Simulation summary

Cu3PS4 (copper thiophosphate) (Pmc21)
functional: PET-OMAD-S (machine-learned potential)
maximum zone-centre vibrational frequency of the computational cell: 474.2 cm^-1
ΔE relative to the Pmn21 configuration: 116.4 meV/atom